interstitial H atom in the vicinity of the a-HfO₂/a-SiO₂ interface, 5.5 Å from interface 2 in a-HfO₂, bonded to 1 O for q = +2 and to 3 Hf for q = -1 by HSE (remark: one site in one model; shallow levels aren't counted) -> equilibrium charge state for E_F = E_VBM of a-HfO₂ 1 e, stable charge state at the CBM of amorphous HfO₂ -1 e
a-HfO₂/a-Al₂O₃ interface with a nearby oxygen vacancy, 5.2 Å deep in the a-HfO₂ layer measured from interface 2, bonded to 4 Hf by TASK (remark: one site in one model; shallow levels aren't counted; a lower structure may be missing) -> equilibrium charge state for E_F = E_VBM of a-HfO₂ 2 e, stable charge state at the CBM of amorphous HfO₂ -2 e